| Formula | Space group | Case | Theory | Median mean free path Λ of thermal energy carriers [nm] | Median group velocity of heat-carrying phonons [km s⁻¹] | Median lifetime of the phonons responsible for heat conduction [ps] |
|---|---|---|---|---|---|---|
| Mo6Co7 | R-3m | absolute temperature 600 K | DFT-r2SCAN | 13 | 2.5 | 5.1 |
| Ca2HoTaO6 | P21/c | absolute temperature 300 K | DFT-r2SCAN | 23 | 2.9 | 7.1 |